Simulation summary

Q: What does PBE give for a neutral Ge vacancy (site 2 of 5) in Sn₂Si₄CGe₅ (space group P1, #1) (24-atom simulation cell, with respect to the elemental phases) (remark: doubtful)?
A: The E_f is 1.20 eV.

Q: What does r2SCAN give for a neutral In vacancy in LiInSe2 (space group Pna21) (32-atom cell, from the pure elements) (remark: doubtful: it includes the strain energy of another functional's geometry)?
A: The E_f is 4.67 eV.

Q: What does PBE+D3 give for a neutral Ga-on-Sb antisite in zinc-blende gallium antimonide (space group F-43m, #216) (32-atom simulation cell, Ga-rich chemical potentials) (remark: doubtful)?
A: The E_f is 0.34 eV.

Q: What does LDA give for a neutral S vacancy in CaSO4 (space group F-43m) (24-atom cell, from the pure elements) (remark: doubtful: it includes the strain energy of another functional's geometry)?
A: The E_f is 14.86 eV.

Q: What does PBE give for a neutral In-on-Sc antisite in ScInAl₂N₄ (space group R3m, #160) (32-atom simulation cell, with respect to the elemental phases)?
A: The E_f is 4.73 eV.

Task: estimate the r²SCAN+rVV10 result for neutral C in an interstitial position in delta-titanium hydride (48-atom simulation cell, Ti-rich chemical potentials) (remark: doubtful: it includes the strain energy of another functional's geometry).
Answer: E_f 1.88 eV

Q: What does PBEsol give for a neutral In vacancy (site 1 of 3) in In₃Al₃PAs₅ (space group P3m1, #156) (36-atom simulation cell, with respect to the elemental phases) (remark: doubtful: it includes the strain energy of another functional's geometry)?
A: The E_f is 4.19 eV.

Task: estimate the PBEsol+D3(BJ) result for a neutral Ga-on-As antisite in Ga₃P₂As (space group Imm2, #44) (30-atom simulation cell, with respect to the elemental phases) (remark: doubtful: it includes the strain energy of another functional's geometry).
Answer: E_f 2.34 eV